Task: estimate the GGA-PBE result for Mg7SeTe6 (space group R-3m).
Answer: ρ 4.668 g/cm³, mean nearest-neighbour (NN) spacing 2.946 Å, cell length a 4.178 Å, lattice parameter c 71.63 Å and average distance from the Mg site to its 6 nearest neighbors 2.955 Å

Q: What does GGA-PBE give for Ge<sub>2</sub>Bi<sub>2</sub>Te<sub>5</sub> (space group Cm)?
A: The theoretical direct band gap is 0.381 eV.

Task: estimate the HSE result for NaInSe<sub>2</sub> (space group R-3m).
Answer: theoretical E<sub>gap</sub> 1.86 eV

Task: estimate the GGA-PBE result for ordered In<sub>0.2</sub>Ga<sub>0.6</sub>Al<sub>0.2</sub>Sb (space group R3m) (biaxial ε<sub>∥</sub> = +2%, (0001) plane).
Answer: theoretical E<sub>gap</sub> 0.00 eV